Computed values

Within SOGGA, a (010) slab of monoclinic silver gallium telluride (AgGaTe2) in P2_1/c (4.1 Å thick film) is found to have an ionization energy of 5.40 eV.

Within r²SCAN+D3(BJ), tetragonal TaAsO5(100) in P4/n (6.6 Å thick film) is found to have a surface energy of 1.20 J/m².

monoclinic Ga2AlP2Sb(010) in Cm (8.0 Å thick film) was studied in N12-SX, where its ionization energy equals 5.48 eV.

Within HSE06, a (101) surface slab of TaRu3Ge2 (~11 Å thick, indexed on the ordered crystal's axes) is found to have a density of states within about 0.2 eV of the Fermi level of 0.334 states/eV per atom.